{"compound": "CuNbMo14", "space_group": "Cmmm", "system": "at 6 GPa", "method": "r²SCAN", "DOS within ~0.4 eV of EF [states/eV per atom]": 0.618}
{"compound": "Co2HfZr2S8", "space_group": "C2/m", "system": "on the lattice of Mn2HfZr2S8", "method": "OFR2", "DOS within ~0.4 eV of EF [states/eV per atom]": 0.451, "spin polarization around the Fermi energy [%]": -4.50, "maximum site-projected spin moment [μ_B]": 1.024}
{"compound": "Y5ScNi2Zn4", "space_group": "C2/m", "system": "+3% biaxial strain in the (001) plane", "method": "MS-PBEl", "DOS within ~0.4 eV of EF [states/eV per atom]": 0.685}
{"compound": "Zr27O49", "space_group": "P3m1", "system": "+1.6% biaxial strain in the (11-20) plane, other dimensions held", "method": "optPBE-vdW", "remark": "doubtful: the cells may differ in a second way, such as a distortion that only some of them made, so their differences needn't come from the stated change", "DOS within ~0.4 eV of EF [states/eV per atom]": 0.173}
{"compound": "Hf3Sn5C4S2O2", "space_group": "Pm", "method": "SCAN+rVV10", "DOS within ~0.4 eV of EF [states/eV per atom]": 0.164}
{"compound": "FePt6Pd", "space_group": "I4/mmm", "method": "r²SCAN", "DOS within ~0.4 eV of EF [states/eV per atom]": 1.133, "maximum site-projected spin moment [μ_B]": 3.519}
{"compound": "AgCuHgGeTe4", "space_group": "Ama2", "method": "PBEsol", "DOS within ~0.4 eV of EF [states/eV per atom]": 0.401}
{"compound": "Co6GaAl5", "space_group": "Cmmm", "system": "+1% biaxial strain in the (001) plane", "method": "optPBE-vdW", "DOS within ~0.4 eV of EF [states/eV per atom]": 0.526}
{"compound": "TaPt4S6Se4", "space_group": "P3m1", "method": "OFR2", "DOS within ~0.4 eV of EF [states/eV per atom]": 0.201}
{"compound": "CuInSn", "space_group": "I-4m2", "method": "LDA", "DOS within ~0.4 eV of EF [states/eV per atom]": 0.353}
{"compound": "Pt5Cu2Al7", "space_group": "Cmmm", "method": "BLYP", "DOS within ~0.4 eV of EF [states/eV per atom]": 0.246}
{"compound": "Y6In3O2", "space_group": "I4/mmm", "method": "HSE06", "DOS within ~0.4 eV of EF [states/eV per atom]": 0.385, "Voigt–Reuss–Hill shear modulus [GPa]": 32.47, "polycrystalline Young's modulus (Hill) [GPa]": 84.11, "elastic stiffness coefficient c11 [GPa]": 104.2, "elastic stiffness coefficient c12 [GPa]": 58.08, "elastic stiffness coefficient c13 [GPa]": 47.40}
{"compound": "Y3Pd2Al7", "space_group": "R-3m", "method": "BLYP", "DOS within ~0.4 eV of EF [states/eV per atom]": 0.492}
{"compound": "Pd2AgCu3", "space_group": "I4/mmm", "system": "I4/mmm order with 67% unlike pairs", "method": "OFR2", "DOS within ~0.4 eV of EF [states/eV per atom]": 0.299}
{"compound": "IrRh2Pt12", "space_group": "I4/m", "method": "r²SCAN", "DOS within ~0.4 eV of EF [states/eV per atom]": 1.485}
{"compound": "Ti4GeSSe9", "space_group": "Cm", "method": "rev-vdW-DF2", "DOS within ~0.4 eV of EF [states/eV per atom]": 0.359}